DFT results

Within r2SCAN+U, the (102) surface of AlWO4 (P21/c) is found to have a γ_surf of 1.3 J/m2.
the (001) Mg2HfSn2Se8 surface (P212121) was studied in r2SCAN+rVV10, where its γ_surf equals 0.3 J/m2.